Simulation summary

1. 4H-silicon carbide, sulfur–nitrogen defect pair (S<sub>C</sub>–N<sub>i</sub>), 4H polytype, charge +1, on the C site with 4 Si at 1.88 to 1.90 Å, atom: Si with 3 C at 1.87 to 2.10 Å, 1 N at 1.90 Å and 1 S at 2.19 Å, 1.9 Å from the defect: r2SCAN meta-GGA Si Bader charge q (ground state) 2.74 e, defect-induced change in the Bader charge on silicon 0.00 e
2. Si(111) slab with every first-layer Si terminated by a single CH<sub>3</sub>, surface Si atom (bonded to C and 2 Si, and to O of the adsorbate; 1.6 Å below the adsorbate-free surface's top heavy atom) beside reacted RuO4 (split into HORu (with H from the slab, on C) and 3 × O (on Si)), coverage 0.87 per nm²: r2SCAN on r2SCAN+rVV10 geometries (remark: other products may be lower) ground-state q<sub>Bader</sub>(Si) 1.19 e, Bader charge on core-ionised Si, counting the hole's positive charge 0.35 e